TaNbAl6 (C2/m) (at 2 GPa) was studied in PBEsol, where its mean density of states in a window of roughly ±0.2 eV centred on EF equals 0.133 states/eV per atom.

ZnCu2SnO4 (P4mm) (at 4.5 GPa) was studied in LDA, where its mean density of states in a window of roughly ±0.2 eV centred on EF equals 0.352 states/eV per atom.

Within r²SCAN, La3Mn3Al2C2 (P-4m2, #115) is found to have a mean density of states in a window of roughly ±0.2 eV centred on EF of 0.619 states/eV per atom, a DOS spin polarization near EF of -14.21 % and a maximum site-projected spin moment of 3.868 Bohr magnetons.

CrTi2VC4 (C2/m) (+1.6% biaxial strain in the (100) plane, other dimensions held) was studied in LDA, where its mean density of states in a window of roughly ±0.2 eV centred on EF equals 0.511 states/eV per atom.

Within LDA, AgZr2 (I4/mmm, #139) (on the lattice of CuZr2) is found to have a mean density of states in a window of roughly ±0.2 eV centred on EF of 0.557 states/eV per atom.

SiC (P6_3/mmc, #194) (+2% uniaxial strain along [11-20], other dimensions held) was studied in PW91, where its mean density of states in a window of roughly ±0.2 eV centred on EF equals 0.109 states/eV per atom.

Within LAK, ThPd2Si2 (I4/mmm, #139) (+2.4% biaxial strain in the (001) plane) is found to have a mean density of states in a window of roughly ±0.2 eV centred on EF of 0.403 states/eV per atom.

MnFeNi6 (Fm-3m) was studied in PBEsol, where its mean density of states in a window of roughly ±0.2 eV centred on EF equals 0.781 states/eV per atom, its DOS spin polarization near EF equals -38.96 % and its maximum site-projected spin moment equals 3.275 Bohr magnetons.

TiSn2C3 (P3m1, #156) was studied in TPSS, where its mean density of states in a window of roughly ±0.2 eV centred on EF equals 0.504 states/eV per atom.

LiPt2CuO6 (R32, #155) was studied in PBE+U, where its mean density of states in a window of roughly ±0.2 eV centred on EF equals 0.799 states/eV per atom and its maximum site-projected spin moment equals 0.000 Bohr magnetons.

IrPtNi2Si4 (Pm, #6) was studied in PBEsol, where its mean density of states in a window of roughly ±0.2 eV centred on EF equals 0.279 states/eV per atom.

Within PBEsol, L12 TiPt3 (remark: doubtful) is found to have a mean density of states in a window of roughly ±0.2 eV centred on EF of 0.379 states/eV per atom.